Computed values

At the HISS level, BaSrAg in I4mm shows an average DOS within approximately ±0.2 eV of the Fermi level of 0.931 states/eV per atom.

At the PET-OMAD-S (machine-learned potential) level, ZrHf₂S₆ in #8 (+2% [100] uniaxial strain) shows an energy relative to the unstrained structure of 2.664 meV atom⁻¹ and a tension-positive uniaxial stress of 1.974 GPa.

At the PET-OMat-S (machine-learned potential) level, SnSc₂MgN₄ in #121 shows an elastic tensor component C44 of 65.51 GPa, a Hill-averaged Poisson ratio of 0.325, an isotropic aggregate VP of 6.797 km s⁻¹, a polycrystalline transverse sound velocity of 3.461 km s⁻¹ and an elastic Debye temperature θD of 472.6 K.

According to r²SCAN+D3(BJ), Ba₃SiSe₅ in #140 has a lowest zone-center optical phonon frequency (negative if imaginary) of 42.50 cm^-1, an average high-frequency dielectric constant of 5.528, a direction-averaged n(0) of 2.351 and an extraordinary minus ordinary refractive index of 0.036.

At the PBEsol level, PdMoNbZr in #216 shows an average DOS within approximately ±0.2 eV of the Fermi level of 0.802 states/eV per atom, a mean magnitude of the group velocity on the Fermi surface of 3.699 10⁵ m/s, a Hill shear modulus of 65.79 GPa, an aggregate Young's modulus Y (VRH) of 177.0 GPa, an elastic tensor component C11 of 264.2 GPa and an elastic tensor component C12 of 153.7 GPa.

At the PET-OMAD-S (machine-learned potential) level, AlInSe₃ in #161 shows a cell volume per atom of 22.7 A^3/atom.

According to HSE06, Sn₃Pb₃SeS₅ in #8 ((100) in-plane biaxial strain of -0.75%) has a lowest zone-center optical phonon frequency (negative if imaginary) of 42.12 cm^-1.

At the r2SCAN level, rutile germania in #136 (-1% [110] uniaxial strain) shows an average transverse strain of 0.115 %.

According to PBEsol, europium dicarbide (EuC₂) in #139 ((001) in-plane biaxial strain of +2%) (remark: doubtful: the average over energy may be far from the value at the Fermi level itself, and can even change the other way) has an average DOS within approximately ±0.2 eV of the Fermi level of 2.407 states/eV per atom, a mean magnitude of the group velocity on the Fermi surface of 0.617 10⁵ m/s and a spin polarization ratio near the Fermi energy of 94.92 %.

According to MACE-MPA-0 (machine-learned potential), SnGe₄O₉ in #5 has a cell volume per atom of 13.3 A^3/atom.

At the LDA level, Ga₂IrCu in #225 shows a cell volume per atom of 13.3 A^3/atom.

According to HSE06, YSi₂TaO₈ in #82 has a computed lowest direct bandgap of 5.134 eV.

At the HSE06 level, Rh₂Ti₂La in #69 shows a computed bandgap energy of 0.00 eV.

According to WC, zirconium monogermanide (ZrGe) in #63 (remark: doubtful) has a mean magnitude of the group velocity on the Fermi surface of 4.091 10⁵ m/s.

According to r2SCAN, CsTlBr2 in R-3m has an E_form of -1.58 eV per atom.

According to PBEsol, In₂ZnCu₂S₅ in #8 has a cell volume per atom of 20.5 A^3/atom.

According to PBEsol, VAl in Cmmm has an average DOS within approximately ±0.4 eV of the Fermi level of 0.706 states/eV per atom.

According to PBEsol, Hf3VCN2 in I4mm has an electron-phonon resistivity at 300 K of 66.9 μΩ cm.

According to MS-B86bl, Al₂InP₂Sb in #8 has an E_form of -0.36 eV per atom.

According to PBEsol, AlCu₂Pt in #123 has a bulk elastic modulus of 185 GPa.

According to PBEsol, ZnWO4 in P2/c (-2% uniaxial strain along [010]) has an energy relative to the unstrained structure of 2.026 meV atom⁻¹ and a tension-positive uniaxial stress of -3.020 GPa.

At the MS2 level, SiGe in P-3m1 shows a cell volume per atom of 21.3 A^3/atom.

According to PBEsol, CsMgRbF₄ in #107 has an εs of 6.8.

According to LDA, Al₂Cd₃MgCa₆ in #107 (remark: doubtful: it includes the strain energy of another functional's geometry) has an E_form of -0.29 eV per atom.